Calculated properties

Compound; Symmetry; Case; Theory; Result
ordered PtGe₀.₅Si₀.₅; Pmn2₁, #31; -; PBEsol; "lattice constant a 3.627 Å; lattice constant b 5.710 Å; lattice constant c 5.999 Å; density 13.12 g/cm³; mean distance to the nearest neighbour 2.459 Å; shortest distance between two atoms 2.420 Å"
WMoSe2Te2; P3m1; I substituting for Se (next to 3 W), 1 in 8; PBE+D3(BJ); substitution energy 1.37 eV